| Formula | Case | Method | Remark | net Co deposition per ALD cycle at 100 °C [atoms/nm²] | net Si deposition per ALD cycle at 100 °C [atoms/nm²] |
|---|---|---|---|---|---|
| thermal ALD of CoSi<sub>2</sub> on Si-terminated CoSi<sub>2</sub>(111) using Co(Me-amd)2 followed by SiHCl<sub>3</sub> and then H<sub>2</sub> | doses: 10 Pa for 2 s then 100 Pa for 10 s then 100 Pa for 10 s, with 5 s purges, Me-amd: N,N'-dimethylacetamidinate | a mean-field microkinetic model on rev-vdW-DF2 (worse than guessing on published processes) | this model missed its lab check; growth from the precursor alone may be false; the precursor already loosens a ligand as it lands; the model has no sink for the precursor's carbon, so any that stays limits growth; saturation is unsure, as dense layers rebuild the surface; no growth of CoSi2, with solid C favoured; that may be false, as this functional puts deposition too far uphill | 0.00 | 0.00 |